Computed values

At the r2SCAN on r2SCAN+rVV10 geometries level, one He atom in borophosphosilicate glass with a 3:2:14 molar ratio of boron to phosphorus to silicon (model composition Si28B6P4O75) (at the bottleneck of one simulation cell, in a ring of 4 Si, 1 B, 2 P and 7 O atoms, centered 2.03 Å from the nearest atom of the unperturbed glass, shortest contact He–O 2.33 Å) (remark: not checked against measurements; the glass is a bond-switching model) shows an energy barrier for permeation from the gas phase to the highest saddle point on the most favourable path through the glass of 0.39 eV and a diffusion barrier (highest point on the lowest-barrier path through the glass, relative to the lowest-energy site) of 0.39 eV.

At the PBE0-D3(BJ) on r2SCAN+rVV10 geometries level, one Ar atom in OSG network (SiCOH) of composition Si32C16O48H32 whose bridging units are 25% CH2 (migration bottleneck in a single cell, within a ring of 8 Si, 3 C and 5 O, nearest atom of the unperturbed glass 1.76 Å from the center, Ar–H the shortest contact at 2.32 Å) (remark: not checked against measurements; the glass is a bond-switching model) shows an energy barrier for permeation from the gas phase to the highest saddle point on the most favourable path through the glass of 0.61 eV and a diffusion barrier (highest point on the lowest-barrier path through the glass, relative to the lowest-energy site) of 0.80 eV.

At the r2SCAN+rVV10 level, one He atom in amorphous SiO2 network averaging 1/6 OH group per Si atom (model stoichiometry Si36O75H6) (one cell's bottleneck, 11 Si/11 O ring, center 1.54 Å from nearest undisplaced glass atom, min. contact He–H 1.78 Å) (remark: not checked against measurements; the glass is a bond-switching model) shows an energy barrier for permeation from the gas phase to the highest saddle point on the most favourable path through the glass of 0.22 eV, a diffusion barrier (highest point on the lowest-barrier path through the glass, relative to the lowest-energy site) of 0.27 eV and a permeation-barrier zero-point correction ΔE_ZPE of 0.04 eV.

According to r2SCAN+rVV10, one HCl molecule in phosphorus-doped oxide (PSG) with 1 P per 8 Si (Si32P4O74 cell) (one amorphous cell, at its Si9P1O10 ring bottleneck, nearest atom 2.14 Å from the center in the gas-free matrix, minimum penetrant–matrix distance H–O 2.06 Å) (remark: not checked against measurements; the glass is a bond-switching model; for the intact gas, which may also react with the glass; a lower path may be missing) has an energy barrier for permeation from the gas phase to the highest saddle point on the most favourable path through the glass of 1.09 eV, a diffusion barrier (highest point on the lowest-barrier path through the glass, relative to the lowest-energy site) of 1.58 eV and a permeation-barrier zero-point correction ΔE_ZPE of 0.05 eV.

At the rev-vdW-DF2 on r2SCAN+rVV10 geometries level, one Ne atom in non-crystalline silicon oxycarbide containing 9 atom % C but no H (simulation cell Si42C10O64) (one amorphous cell, at its Si7O7 ring bottleneck, nearest atom 2.28 Å from the center in the gas-free matrix, minimum penetrant–matrix distance Ne–O 2.43 Å) (remark: not checked against measurements; the glass is a bond-switching model) shows an energy barrier for permeation from the gas phase to the highest saddle point on the most favourable path through the glass of 0.31 eV and a diffusion barrier (highest point on the lowest-barrier path through the glass, relative to the lowest-energy site) of 0.41 eV.

According to rev-vdW-DF2 on r2SCAN+rVV10 geometries, one Kr atom in compacted amorphous SiO2 (remark: not checked against measurements; the glass is a bond-switching model) has a median permeation activation energy EP (5 cells, maximum along the most favorable pathway through the glass, measured from the free gas) of 3.02 eV and a median percolation barrier for diffusion through 5 glass cells, each measured from its deepest site of 2.77 eV.

At the rev-vdW-DF2 on r2SCAN+rVV10 geometries level, one H2 molecule in a-Ta2O5 (one amorphous cell, at its Ta5O5 ring bottleneck, nearest atom 1.69 Å from the center in the gas-free matrix, minimum penetrant–matrix distance H–O 1.92 Å) (remark: not checked against measurements; a learned potential made the glass) shows an energy barrier for permeation from the gas phase to the highest saddle point on the most favourable path through the glass of 1.50 eV and a diffusion barrier (highest point on the lowest-barrier path through the glass, relative to the lowest-energy site) of 1.42 eV.

According to r2SCAN+rVV10, one Xe atom in porous OSG (SiCOH) network of composition Si27C18O45H54 with three Si atoms for every two methyl groups (at the bottleneck of one simulation cell, centered 2.54 Å from the nearest atom of the unperturbed glass, shortest guest–host contact Xe···H 2.84 Å) (remark: not checked against measurements; the glass is a bond-switching model) has an energy barrier for permeation from the gas phase to the highest saddle point on the most favourable path through the glass of -0.07 eV, a diffusion barrier (highest point on the lowest-barrier path through the glass, relative to the lowest-energy site) of 0.24 eV and a permeation-barrier zero-point correction ΔE_ZPE of 0.01 eV.

At the r2SCAN+rVV10 level, one NO molecule in hydrogenated amorphous carbon (a-C:H) with 36% H (modelled as C96H54) (at one cell's bottleneck, centred 1.56 Å from the nearest atom of the undisturbed glass, closest contact N to H 1.91 Å) (remark: not checked against measurements; the glass is a bond-switching model; the search can miss sites where the gas takes an electron or reacts; the gas reacts beyond the saddle) shows an energy barrier for permeation from the gas phase to the highest saddle point on the most favourable path through the glass of 1.21 eV, a diffusion barrier (highest point on the lowest-barrier path through the glass, relative to the lowest-energy site) of 1.34 eV and a permeation-barrier zero-point correction ΔE_ZPE of 0.05 eV.

At the r2SCAN on r2SCAN+rVV10 geometries level, one He atom in hydrogenated amorphous silicon carbonitride (SiCN:H) with 39% H (modelled as Si36N22C28H54) (at one cell's bottleneck, centred 2.11 Å from the nearest atom of the undisturbed glass, closest contact He to H 2.24 Å) (remark: not checked against measurements; the glass is a bond-switching model) shows an energy barrier for permeation from the gas phase to the highest saddle point on the most favourable path through the glass of 0.09 eV and a diffusion barrier (highest point on the lowest-barrier path through the glass, relative to the lowest-energy site) of 0.09 eV.

At the r2SCAN on r2SCAN+rVV10 geometries level, one CO molecule in amorphous Si:H at 10 at.% H concentration (cell composition H12Si108) (one simulation cell's bottleneck, ring of 11 Si atoms, centered 1.27 Å from the closest atom of the pristine glass, closest contact C···H = 2.22 Å) (remark: not checked against measurements; a learned potential made the glass; for the intact gas, which may also react with the glass; the gas is partly an ion, which semilocal DFT favours) shows an energy barrier for permeation from the gas phase to the highest saddle point on the most favourable path through the glass of 2.46 eV and a diffusion barrier (highest point on the lowest-barrier path through the glass, relative to the lowest-energy site) of 1.96 eV.

At the rev-vdW-DF2 on r2SCAN+rVV10 geometries level, one CO molecule in non-crystalline SiC hydrogenated to 42 at.% H (cell formula Si40C44H60) (bottleneck aperture in one simulation box, ringed by 9 Si and 9 C atoms, centered 1.53 Å from the closest atom of the empty glass, 1.86 Å C-to-H closest contact) (remark: not checked against measurements; the glass is a bond-switching model; for the intact gas, which may also react with the glass; a lower path may be missing) shows an energy barrier for permeation from the gas phase to the highest saddle point on the most favourable path through the glass of 1.90 eV and a diffusion barrier (highest point on the lowest-barrier path through the glass, relative to the lowest-energy site) of 1.87 eV.

At the rev-vdW-DF2 on r2SCAN+rVV10 geometries level, one Xe atom in methyl-terminated OSG (SiCOH) with Me/Si = 1.0 (Si22C22O33H66 cell) (at the bottleneck of one simulation cell, centered 1.92 Å from the nearest atom of the unperturbed glass, shortest guest–host contact Xe···H 2.77 Å) (remark: not checked against measurements; the glass is a bond-switching model) shows an energy barrier for permeation from the gas phase to the highest saddle point on the most favourable path through the glass of 1.06 eV and a diffusion barrier (highest point on the lowest-barrier path through the glass, relative to the lowest-energy site) of 1.17 eV.

According to rev-vdW-DF2 on r2SCAN+rVV10 geometries, one H2 molecule in glassy SiO_x at x = 1.5 (Si44O66 structural model) (one amorphous cell, at its Si8O6 ring bottleneck, nearest atom 2.05 Å from the center in the gas-free matrix, minimum penetrant–matrix distance H–O 2.05 Å) (remark: not checked against measurements; the glass is a bond-switching model) has an energy barrier for permeation from the gas phase to the highest saddle point on the most favourable path through the glass of 0.58 eV and a diffusion barrier (highest point on the lowest-barrier path through the glass, relative to the lowest-energy site) of 0.72 eV.

At the r2SCAN on r2SCAN+rVV10 geometries level, one N2 molecule in SiBCN (amorphous, 8 at% H, model formula Si28B24N54C8H10) (at one cell's bottleneck, in a ring of 3 Si, 4 B, 1 C and 6 N atoms, centred 1.4 Å from the nearest atom of the undisturbed glass, closest contact N to H 1.91 Å) (remark: not checked against measurements; the glass is a bond-switching model; for the intact gas, which may also react with the glass) shows an energy barrier for permeation from the gas phase to the highest saddle point on the most favourable path through the glass of 2.26 eV and a diffusion barrier (highest point on the lowest-barrier path through the glass, relative to the lowest-energy site) of 2.38 eV.

According to PBE0-D3(BJ) on r2SCAN+rVV10 geometries, one NO molecule in hydrogenated amorphous silicon nitride (SiN:H) with 20% H (modelled as Si44N62H26) (at one cell's bottleneck, centred 1.28 Å from the nearest atom of the undisturbed glass, closest contact O to H 2.04 Å) (remark: not checked against measurements; the glass is a bond-switching model; the search can miss sites where the gas takes an electron or reacts; for the intact gas, which may also react with the glass; the gas reacts beyond the saddle) has an energy barrier for permeation from the gas phase to the highest saddle point on the most favourable path through the glass of 2.72 eV and a diffusion barrier (highest point on the lowest-barrier path through the glass, relative to the lowest-energy site) of 3.11 eV.

At the r2SCAN+rVV10 level, one He atom in a-HfSiO4 (one amorphous cell, at its Hf3Si2O5 ring bottleneck, nearest atom 2.01 Å from the center in the gas-free matrix, minimum penetrant–matrix distance He–O 2.28 Å) (remark: not checked against measurements; a learned potential made the glass) shows an energy barrier for permeation from the gas phase to the highest saddle point on the most favourable path through the glass of 0.47 eV, a diffusion barrier (highest point on the lowest-barrier path through the glass, relative to the lowest-energy site) of 0.50 eV and a permeation-barrier zero-point correction ΔE_ZPE of 0.05 eV.

At the rev-vdW-DF2 on r2SCAN+rVV10 geometries level, one NH3 molecule in hydrogenated amorphous silicon carbonitride (SiCN:H) with 21% H (modelled as Si46N32C26H28) (at one cell's bottleneck, in a ring of 9 Si, 4 C and 5 N atoms, centred 1.39 Å from the nearest atom of the undisturbed glass, closest contact H to H 1.69 Å) (remark: not checked against measurements; the glass is a bond-switching model; for the intact gas, which may also react with the glass) shows an energy barrier for permeation from the gas phase to the highest saddle point on the most favourable path through the glass of 2.02 eV and a diffusion barrier (highest point on the lowest-barrier path through the glass, relative to the lowest-energy site) of 2.46 eV.

According to rev-vdW-DF2 on r2SCAN+rVV10 geometries, one Ne atom in amorphous Si2N2O (at one cell's bottleneck, in a ring of 5 Si, 4 N and 1 O atoms, centred 1.61 Å from the nearest atom of the undisturbed glass, closest contact Ne to O 2.12 Å) (remark: not checked against measurements; a learned potential made the glass) has an energy barrier for permeation from the gas phase to the highest saddle point on the most favourable path through the glass of 2.93 eV and a diffusion barrier (highest point on the lowest-barrier path through the glass, relative to the lowest-energy site) of 2.91 eV.

According to r2SCAN on r2SCAN+rVV10 geometries, one Kr atom in methyl-terminated OSG (SiCOH) with Me/Si ≈ 0.33 (Si30C10O55H30 cell) (one cell's bottleneck, 12 Si/12 O ring, center 1.58 Å from nearest undisplaced glass atom, min. contact Kr–H 2.65 Å) (remark: not checked against measurements; the glass is a bond-switching model) has an energy barrier for permeation from the gas phase to the highest saddle point on the most favourable path through the glass of 0.90 eV and a diffusion barrier (highest point on the lowest-barrier path through the glass, relative to the lowest-energy site) of 1.00 eV.

According to rev-vdW-DF2 on r2SCAN+rVV10 geometries, one H2 molecule in sp²-bonded amorphous BN (at the bottleneck of one simulation cell, centered 1.6 Å from the nearest atom of the unperturbed glass, shortest guest–host contact H···N 1.50 Å) (remark: not checked against measurements; the glass is a bond-switching model; for the intact gas, which may also react with the glass; the gas reacts beyond the saddle) has an energy barrier for permeation from the gas phase to the highest saddle point on the most favourable path through the glass of 2.20 eV and a diffusion barrier (highest point on the lowest-barrier path through the glass, relative to the lowest-energy site) of 2.38 eV.

At the PBE0-D3(BJ) on r2SCAN+rVV10 geometries level, one Kr atom in a-HfO2 (remark: not checked against measurements; a learned potential made the glass; in some cells the gas only turns or shifts at the saddle, or the barrier is only a lower bound for its path, or a lower path may be missing, or one of the path's saddles is unconfirmed, so the barrier may be too low) shows a median permeation activation energy EP (5 cells, maximum along the most favorable pathway through the glass, measured from the free gas) of 6.32 eV and a median percolation barrier for diffusion through 5 glass cells, each measured from its deepest site of 4.20 eV.

At the r2SCAN+rVV10 level, one Xe atom in 7 at.% F-doped silica glass (SiOF) modeled as Si36F8O68 (one amorphous cell, at its Si7O7 ring bottleneck, nearest atom 2.47 Å from the center in the gas-free matrix, minimum penetrant–matrix distance Xe–O 2.94 Å) (remark: not checked against measurements; the glass is a bond-switching model) shows an energy barrier for permeation from the gas phase to the highest saddle point on the most favourable path through the glass of 1.28 eV, a diffusion barrier (highest point on the lowest-barrier path through the glass, relative to the lowest-energy site) of 1.62 eV and a permeation-barrier zero-point correction ΔE_ZPE of 0.02 eV.

According to r2SCAN on r2SCAN+rVV10 geometries, one H2O molecule in amorphous SiOCN with 11% H (modelled as Si40O40N18C10H14) (at one cell's bottleneck, in a ring of 8 Si, 1 C, 2 N and 5 O atoms, centred 2.09 Å from the nearest atom of the undisturbed glass, closest contact H to O 1.72 Å) (remark: not checked against measurements; the glass is a bond-switching model; for the intact gas, which may also react with the glass) has an energy barrier for permeation from the gas phase to the highest saddle point on the most favourable path through the glass of 0.02 eV and a diffusion barrier (highest point on the lowest-barrier path through the glass, relative to the lowest-energy site) of 0.53 eV.